According to PBE0-D3(BJ)//ωB97X-D3(BJ), dissociative electron ionisation of an isolated RuOBr₂ molecule into RuBr₂⁺, atomic oxygen and 2 outgoing electrons (remark: not checked against measurements; a ground state's spin is unsure) has a thermochemical threshold energy at 0 K of 13.36 eV.

At the PBE0-D3(BJ) level, gaseous AlHF2 shows a dipole moment of 1.41 D, a HOMO energy of -10.16 eV, a computed HOMO-LUMO gap of 9.16 eV, a zero-point energy of 30.7 kJ/mol, a standard entropy at 298 K of 265 J/(mol K) and a harmonic wavenumber of the strongest infrared band of 924 cm-1.

At the ωB97X-D3(BJ) level, gaseous Mn(OH) (name: hydroxomanganese) shows a zero-point energy of 0.303 eV.

According to ωB97M-V//ωB97X-D3(BJ), gaseous W(SiMe3)F5 (name: pentafluoro(trimethylsilyl)tungsten) has a W 5d share of the extra electron's orbital in the relaxed anion of 72 %, a F 2p share of the extra electron's orbital in the relaxed anion of 22 %, a share of the extra electron's orbital in the relaxed anion that lies outside the free atoms' occupied shells of 5 % and a root-mean-square radius of the extra electron's orbital in the relaxed anion of 1.4 Å.

At the CCSD(T)//ωB97X-D3(BJ) level, the gas-phase dissociation B(vinyl) → B + C2H3 (remark: not checked against measurements) shows a bond dissociation energy at 0 K of 4.21 eV.

According to optB88-vdW//rev-vdW-DF2, the cyclo[CH₂CH₂CH₂CH₂CHCH](a) → cyclo[CH₂CH₂CH₂CHCHCH](a) + H(a) step on an Al₃Ti(110) slab with Al termination (remark: the same calculation in rev-vdW-DF2 missed its lab check) has an activation barrier from the adsorbed reactant of 1.13 eV and an energy of the transition state relative to the gas-phase reactant of 0.49 eV.

According to r2SCAN+rVV10, polar orthorhombic (Pca21) HfO₂ with Ca on 3.12% of the cation sites and compensating vacancies on 1.56% of the O sites ((111) film at +1% biaxial strain, one quasi-random Hf31CaO63 cell) has a volume per cation site of 33.67 Å³, a mean polar displacement of the anions from their fluorite sites of 0.268 Å and a mean in-plane stress (positive if tensile) of 3.7 GPa.

At the r2SCAN+rVV10 level, rocksalt-structured Ga₀.₇₅Sc₀.₂₅N with substitutional Lu at a cation fraction of 12.5% (stress-free, one quasi-random Ga30Sc12Lu6N48 cell) (remark: the same calculation in HSE06 missed its lab check) shows a computed band gap (counting any defect levels) of 1.8 eV.

At the LAK ΔSCF on r2SCAN geometries level, an In atom (with a share of the trapped electrons; neighbours O at 2.13, 2.15, 2.24, 2.31 and 2.52 Å; nearest metal In at 2.87 Å; 5.05 Å from the defect) at interstitial H (charge -1; as a hydroxyl; nearest metals Ga at 2.4 Å, Ga at 2.4 Å, Zn at 2.6 Å, Zn at 3.1 Å and Zn at 3.1 Å) in amorphous-phase InGaZnO₄ (remark: not checked against measurements; a learned potential made the glass; metals trap two of the electrons, and in HSE06 such forms are almost never as stable as charge +1; includes a lasting rearrangement of the glass; without the cell's charged background, about 0.2 eV higher per unit of positive charge) shows a core-level In 3d binding-energy shift (relative to its element's mean in the defect-free film) of -0.19 eV.

According to PBEsol on HSE06 geometries, N on O's site in Si2N2O [Cmc21] (charge 0, spin 1/2, about Cs symmetry, nucleus: Si with 1 O at 1.62 Å and 3 N at 1.72 Å, 4.17 Å from the atom with the most spin, mean of 2 alike) has a net spin on the atom (in its Voronoi cell) of 0.004 electrons.

At the rev-vdW-DF2//r2SCAN+rVV10 level, the reaction SiH2I2 → SiH2I* + I* at a full inhibitor layer of aniline (bound by aniline → C6H6N* + ½ H2; 4.5 per nm²), less one molecule per cell, on clean TiN (100) facet (1.78 nm² cell) (remark: not checked against measurements) shows a reaction energy (from the separated reactants to the adsorbed products) of -0.64 eV.

At the r2SCAN+rVV10 level, an isolated slab with 8 metal-atom layers built from bulk ferroelectric Pca21 ZrO₂ in the (101) orientation (polar axis c, with 5 H2O taken up on each face per 37 Å² cell) (remark: not checked against measurements; it may have no barrier to the lower form; only metastable) shows a polar displacement in the film's middle as a share of the bulk's (along the bulk's direction) of 52 %, a polar displacement of the cations relative to the anions in the film's middle (in-plane magnitude) of 0.149 Å and a polar displacement of the cations relative to the anions in the film's middle (toward the positive face) of 0.065 Å.

At the r2SCAN+rVV10//rev-vdW-DF2 level, the reaction AlCl* → Al* + Cl* on Ru(0001) (remark: the same calculation in rev-vdW-DF2 missed its lab check) shows an activation barrier from the adsorbed reactant of 0.60 eV and an energy of the transition state relative to the gas-phase reactant of -2.97 eV.

According to HSE06 ΔSCF on r2SCAN+rVV10 geometries, an Ir atom (in C8H12Ir; bonded to 4 C, and to 2 O of the surface) of the adsorbed product of the step O-H* + Ir(EtCp)(cod) → O-Ir(cod)* + EtCpH (cod = 1,5-cyclooctadiene) on α-cristobalite SiO2(101) with 4.9 single silanols per nm² (coverage 0.61 per nm²) (remark: not checked against measurements; the product may have lower forms; less sure for a transition metal in a compound) has a core-level Ir 4f7/2 binding-energy shift (relative to Ir bonded to 9 C in gaseous Ir(EtCp)(cod)) of 0.23 eV.

According to HSE, C_Y in cubic Y₂O₃ [Ia-3] (on the 24d site with 6 O neighbours at a mean 2.28 Å) (remark: a charge may not be stable; the carriers may be the host's own; the host's gap may be too narrow; this method missed its lab check) has a transition level above valence band (-2/-3) of 5.25 eV and a transition level below conduction band (-2/-3) of 0.41 eV.

According to harmonic transition-state theory on RPBE//rev-vdW-DF2, F atom transfer from adsorbed CCCHCCF to the Al-terminated θ-CuAl₂(001) surface, leaving CCCHCC* has a log10 of the forward rate constant in s⁻¹ (200 °C) of 8.3, a log10 of the forward rate constant in s⁻¹ (300 °C) of 9.1, a log10 of the forward rate constant in s⁻¹ (400 °C) of 9.7 and a log10 of the backward rate constant in s⁻¹ (300 °C, per site at unit coverages) of -4.7.